DFT results

Calculations on the Cs₂GeSeTe (010) surface (space group P2₁/m) (8.8-Å-thick slab) with r²SCAN yield a theoretical band gap of 1.2 eV.
Calculations on the Cu₂HgGeS₂Se₂ (110) surface (space group Fmm2) (14.0-Å-thick slab) with HSE12 yield a theoretical band gap of 0.6 eV.